formula & method & ideal work of separation (W$_{sep}$) [J m⁻²] & shortest nearest-neighbor distance across the interface [Å] & dipole-induced potential shift at the interface [eV] \\
\hline
SiC (110) (F-43m) grown on RuAl$_2$ (111) (Fddd) & r²SCAN+rVV10 & 3.07 & 1.91 & 0.944 \\